First-principles data

* bare tungsten(110) versus amorphous SiO₂, OH coverage 4.1 nm⁻², initial uptake of tricarbonyl(trimethylenemethane)ruthenium after the inhibitor (dimethylamino)trimethylsilane (100 Pa; a full layer wherever it stays), precursor pressure of 10 Pa: transition-state theory on r2SCAN+rVV10 (no better than guessing on published processes) (remark: this method missed its lab check on sticking probabilities; first steps on ideal surfaces, not a film's selectivity; one patch of a glass that a learned potential made; the limits are for a further step that takes 1 s or no time; the reference surface relaxed to a lower form; the slab has a lower form; this approach missed its lab check on selectivity; uptake on SiO2 is rough; uptake on W(110) is rough) lower limit of log_10[R_uptake(W(110))/R_uptake(SiO₂)] at 150 °C 23.5, lower limit of log_10[R_uptake(W(110))/R_uptake(SiO₂)] at 250 °C 18.7, log10(uptake rate on W(110) / uptake rate on SiO₂) at 150 °C, upper limit 27.1, log10(uptake rate on W(110) / uptake rate on SiO₂) at 250 °C, upper limit 23.6